DFT results

| compound | case | method | remark | result |
|---|---|---|---|---|
| a C dangling bond (backed by three Si) near the interface of SiO2 on the polar faces of 4H-SiC | 0.8 Å into the 4H-SiC from interface 2, the C face, (000-1), of 4H-SiC against SiO2, total charge +1, reaction: C-F → bare C + F in a nearby bond | HSE06 | one path at one site in one model; a doubtful saddle; an unconfirmed saddle; not checked against measurements | reverse barrier 0.55 eV |
| a-SiO2 with 4.1 F atoms/nm² | etch step (*O)SiF3 + HF(g) + NH3(g) → *OH + NH3(g) + SiF4(g) (HF breaking the last Si-O back bond, with NH3 as the proton's relay; once the site has reacted with 2 HF), surface Si with pre-reaction bonds to F of 1.56, 1.57 and 1.57 Å and to O of 1.60 Å, of which the 1.60 Å one breaks, lateral cell area 1.45 nm² | HSE06-D3(BJ)//r²SCAN+rVV10 with a ωB97M-V cluster correction | r2SCAN+rVV10 missed its lab check on barriers; a barrierless path may exist; a higher saddle may lie on the way; one patch of a glass that a learned potential made; one site of one small amorphous model; the saddle covers only a later part of the step; the saddle covers only part of the step; the surface is metastable, as it has a lower form | reverse barrier (from the adsorbed products) 0.11 eV |